DFT (PBEsol) run on H diffusion along the Σ17 (410)[001] symmetric tilt grain boundary in fcc Cu (remark: the same calculation in r2SCAN missed its lab check) finished: energy of the substitutional H above the most stable state of H there = 0.43 eV, energy of the interstitial H above the most stable state of H there = 0.00 eV
RPBE+D4 run on H migration in bulk Ir (remark: the same calculation in r2SCAN missed its lab check) finished: energy of the substitutional H above the most stable state of H there = 1.57 eV, energy of the interstitial H above the most stable state of H there = 0.00 eV